When rhombohedral CsClF6 [R-3] is calculated with r2SCAN, the median optical transition energy is 7.151 eV. When Ni2In-type strontium fluoride (P = 12 GPa) is calculated with AM05, the median optical transition energy is 13.89 eV. We ran r2SCAN on monoclinic Rb2PbCd2Se4 [C2/m] (P = 2 GPa) and found that its median optical transition energy is 4.907 eV. We ran r2SCAN on trigonal Al6NP4As [P3m1] (P = 8 GPa) and found that its median optical transition energy is 5.609 eV. We ran r2SCAN on orthorhombic Pd3ZnO6 [Cmmm] (under uniaxial strain of -0.5% in the [010] direction) and found that its median optical transition energy is 2.683 eV, its E_strain is 0.289 meV/atom and its longitudinal stress in uniaxial tension (+) or compression (−) is -1.277 GPa. When tetragonal Ga2Al2NAs3 [P-4m2] (+0.75% biaxial strain parallel to (001)) is calculated with r2SCAN, the median optical transition energy is 4.839 eV, the E_strain is 0.979 meV/atom and the mean biaxial stress (tension positive) is 1.057 GPa. We ran HLE17 on trigonal Sn3HfS3Se5 [P3m1] (+1% biaxial strain parallel to (0001)) and found that its median optical transition energy is 4.545 eV. When tetragonal CdSnMg2Te4 [I-4] is calculated with r2SCAN, the median optical transition energy is 4.321 eV. When skippenite (Bi2Se2Te) (under uniaxial strain of +2.4% in the [0001] direction) is calculated with r²SCAN+D3(BJ), the median optical transition energy is 2.566 eV, the E_strain is 1.343 meV/atom and the longitudinal stress in uniaxial tension (+) or compression (−) is 0.592 GPa. We ran r²SCAN+rVV10 on monoclinic Bi3GaS3Te3 [Pm] and found that its median optical transition energy is 3.095 eV. We ran PBEsol on In2GaAlN4 [Amm2] (-0.5% uniaxial strain along [100]) and found that its median optical transition energy is 5.771 eV, its E_strain is 0.237 meV/atom and its longitudinal stress in uniaxial tension (+) or compression (−) is -1.062 GPa. When YScO3 [Pnma] is calculated with PBEsol, the median optical transition energy is 8.142 eV.